triclinic Fe5Ni4Ir2Ga (P1, no. 1) by PBEsol → average nearest-neighbor distance around Ir (CN = 12) 2.557 Å
orthorhombic Mo8IrRuPt4Ni2 (Imm2, no. 44) by r2SCAN → average nearest-neighbor distance around Ir (CN = 12) 2.752 Å